formula, symmetry, theory, remark, result
C2/m As2Te3(201) on I-42m Cu2CdSnTe4(001), -, r2SCAN+rVV10 with HSE06 band edges, -, valence offset (film less substrate) -0.390 eV; conduction offset (film less substrate) -0.237 eV
"Im-3m Na(110) on I4/mcm Mo5Si3(110), fit 3", -, r2SCAN+rVV10, -, work of separation 1.46 J/m²; shortest distance across 3.08 Å; contact potential -1.67 eV
tetragonal Co2B (211) with a rock-salt PaN (100) overlayer, -, r2SCAN+rVV10, -, work of separation 3.39 J/m²; shortest distance across 2.61 Å; contact potential -2.44 eV
tetragonal TlSe (211) with a cubic TiN (100) overlayer, -, r2SCAN+rVV10, -, shortest distance across 2.47 Å; interface dipole -1.61 eV
"Pmmn TaNi3(100) on P63/mmc BN(0001), fit 2", -, r2SCAN+rVV10, -, shortest distance across 2.15 Å; interface dipole 1.64 eV
"β-PbF2 (111) with a hexagonal Sr (10-10) overlayer, fit 2", -, r2SCAN+rVV10, this method failed a lab check: work of separation, work of separation 0.946 J/m²
cubic TbHg (100)/tetragonal InGaAs2 (001) [zincblende (100)], -, r2SCAN+rVV10 with HSE06 band edges, this method failed a lab check: a barrier's change between two metals on one substrate; 4f levels left out, electron barrier -0.0236 eV; hole barrier 0.583 eV
orthorhombic FeP2 (101)/tetragonal HfO2 (001) heterostructure, -, r2SCAN+rVV10 with HSE06 band edges, -, valence offset (film less substrate) 3.56 eV; conduction offset (film less substrate) -1.13 eV
monoclinic TaSe3 (001) with a fcc Al (110) overlayer, -, r2SCAN+rVV10, -, work of separation 1.01 J/m²; shortest distance across 2.41 Å; contact potential -1.28 eV
P63/mmc Nb4AlC3(0001) on R-3c AlF3(0001), -, r2SCAN+rVV10 with HSE06 band edges, this method failed a lab check: a barrier's change between two metals on one substrate, electron barrier 2.47 eV; hole barrier 8.27 eV
paraelectric BaAl2O4 (0001) with a hexagonal LaBr3 (10-10) overlayer, -, r2SCAN+rVV10, -, work of separation 0.650 J/m²; shortest distance across 2.12 Å; interface dipole 1.58 eV
SO2F2, P4_12_12, r2SCAN+rVV10, -, work of adhesion to Ag(001) by r2SCAN+rVV10 0.21 J/m²; energy of the interface with Ag(001) by r2SCAN+rVV10 1.17 J/m²; wetting ratio with Ag(001) by r2SCAN+rVV10 0.08
"hexagonal NbAu2 (11-20) with a hexagonal Mg (0001) overlayer, fit 2", -, r2SCAN+rVV10, -, work of separation 2.81 J/m²; shortest distance across 2.59 Å; contact potential -1.26 eV
Y5Pb3(10-10) surface, P6_3/mcm, r²SCAN, -, surface energy 1.1 J/m²
YOI/HfSSe bilayer, -, HSE06 with r2SCAN's spin-orbit shift, -, computed lower sheet's gap 1.41 eV; computed upper sheet's gap 4.44 eV
Ir (111) on top of fluorite-structured BaF2 (110), -, r2SCAN+rVV10 with HSE06 band edges, -, electron barrier 4.35 eV